Simulation summary

Pd₄VTa (C2/m); DFT-r2SCAN; number of 5d electrons per tantalum atom in filled states: 3.8; Ta 5d-band center vs. E_F (occupied states): -2.96 eV; number of 3d electrons per vanadium atom in filled states: 3.8; V 3d-band center vs. E_F (occupied states): -1.73 eV; number of 4d electrons per palladium atom in filled states: 9.2; Pd 4d-band center vs. E_F (occupied states): -3.49 eV
ZrS₂ (P2₁/m); DFT-r2SCAN; number of 4d electrons per zirconium atom in filled states: 2.6; number of 3p electrons per sulfur atom in filled states: 4.6; normalized first moment of the occupied S 3p projected density of states about the VBM: -2.52 eV
Ag₅PdLa₆ (Cmmm); DFT-r2SCAN; density of states at the Fermi level: 0.81 per eV per atom
Mg8ZnGa2 (C2/m); DFT-r2SCAN; hyperbolic window width: 0.00 eV; mean ε2 over 800–2500 nm (interband only, no Drude term): 53
SnAgNaBr₄ (Imma); r2SCAN+rVV10; effective hole mass along the crystallographic c axis: 1.3 m_0; m_h* along a: 2.9 m_0; hole effective mass along [010]: 3.0 m_0
ZnK₂P₄O₁₂ (Cc); DFT-r2SCAN; number of 3p electrons per potassium atom in filled states: 6.0; normalized first moment of the occupied K 3p projected density of states about the VBM: -10.58 eV; number of 3d electrons per zinc atom in filled states: 10; normalized first moment of the occupied Zn 3d projected density of states about the VBM: -3.26 eV; number of 3p electrons per phosphorus atom in filled states: 1.1; normalized first moment of the occupied P 3p projected density of states about the VBM: -5.59 eV
C10H6N4O5Zn (P-1); r2SCAN+rVV10; electron band mass: 14.00 m_0
InRh₂Ge (Pmmn); DFT-r2SCAN; number of 4d electrons per rhodium atom in filled states: 8.4; Rh 4d-band center vs. E_F (occupied states): -2.44 eV; number of 5s electrons per indium atom in filled states: 1.2; In 5s-band center vs. E_F (occupied states): -5.51 eV; number of 5p electrons per indium atom in filled states: 1.8; In 5p-band center vs. E_F (occupied states): -3.00 eV
Zn₅Er (P6₃/mmc); DFT-r2SCAN; Bader partial charge averaged over Er sites: 1.53 e; Bader partial charge averaged over Zn sites: -0.31 e
PdPbKF₆ (Imma); DFT-r2SCAN; formation enthalpy: -2.21 eV atom⁻¹
Rb4SnO4 (P-1); DFT-r2SCAN; number of 4p electrons per rubidium atom in filled states: 6.0; normalized first moment of the occupied Rb 4p projected density of states about the VBM: -9.79 eV; number of 5s electrons per tin atom in filled states: 0.9; normalized first moment of the occupied Sn 5s projected density of states about the VBM: -7.00 eV; number of 5p electrons per tin atom in filled states: 1.1; normalized first moment of the occupied Sn 5p projected density of states about the VBM: -2.01 eV
ZnAuBaGe₂ (I4̄m2); DFT-r2SCAN; unscreened plasma energy of the conduction electrons: 4.71 eV; smallest principal Drude plasma energy ħω_p: 4.41 eV; lowest bulk plasmon energy: 12.40 eV; solar absorptance of an opaque sample: 47 %; luminous transmittance of a 10 nm thick film: 25 %; hyperbolic window width: 0.00 eV
Pt₅SrSb₂ (Immm); DFT-r2SCAN; imaginary part of the dielectric constant due to interband transitions at 0.5 eV: 70; imaginary part of the dielectric constant due to interband transitions at 0.75 eV: 46; imaginary part of the dielectric constant due to interband transitions at 1 eV: 33; imaginary part of the dielectric constant due to interband transitions at 1.25 eV: 28; imaginary part of the dielectric constant due to interband transitions at 1.5 eV: 22; imaginary part of the dielectric constant due to interband transitions at 2 eV: 16
OsK₅O₆ (C2/m); DFT-r2SCAN; Bader partial charge averaged over K sites: 0.83 e; Bader partial charge averaged over Os sites: 2.72 e; Bader partial charge averaged over O sites: -1.15 e
Ti2PdSi2 (P4/mbm); DFT-r2SCAN; imaginary part of the dielectric constant due to interband transitions at 0.5 eV: 55; imaginary part of the dielectric constant due to interband transitions at 0.75 eV: 39; imaginary part of the dielectric constant due to interband transitions at 1 eV: 44; imaginary part of the dielectric constant due to interband transitions at 1.25 eV: 28; imaginary part of the dielectric constant due to interband transitions at 1.5 eV: 24; imaginary part of the dielectric constant due to interband transitions at 2 eV: 19
calciborite (CaB₂O₄); DFT-HSE06; computed bandgap: 7.90 eV
DyNdS₃ (Pnma); DFT-HSE06 (remark: 4f levels left out); computed minimum direct band gap: 1.50 eV
GeTeSe (P1); DFT-HSE06; computed bandgap: 0.71 eV
RaMnAm2S5 (I4/mcm); DFT-r2SCAN; Mn spin moment magnitude (with SOC): 3.87 μ_B; Am spin moment magnitude (with SOC): 5.79 μ_B; total spin magnetic moment with spin-orbit coupling: 16.69 μB per formula unit
NdNi4Si (Cmmm); DFT-r2SCAN; hyperbolic window width: 0.00 eV; mean ε2 over 800–2500 nm (interband only, no Drude term): 50
ZrBaTeO₆ (P3̄1c); DFT-r2SCAN; electron density-of-states effective mass: 0.97 m_0; effective density of states for electrons at T = 300 K: 2.4e+19 cm^-3; gap to the next-higher conduction band: 0.00 eV; hole effective mass: 3.4 m_0; hole DOS effective mass: 4.5 m_0; effective density of states in the valence band at 300 K: 2.4e+20 cm^-3
ZnPt₂Y (R3̄m); DFT-r2SCAN; V_zz at the Y nucleus: -5.88 ×10²¹ V/m²; EFG asymmetry (Y): 0.00; V_zz at the Zn nucleus: 7.22 ×10²¹ V/m²; EFG asymmetry (Zn): 0.00; Zn quadrupolar coupling magnitude: 21.3 MHz; frequency of the uppermost Zn NQR line: 6.39 MHz
Rh₄Cu₃LaO₁₂ (Im3̄); r2SCAN+U; density of states at the Fermi level: 0.15 per eV per atom
ordered CuIn₀.₅Al₀.₅S₂ (I4̄2m); DFT-r2SCAN; hole effective mass in the ab plane: 0.93 m_0; effective hole mass along the crystallographic c axis: 1.4 m_0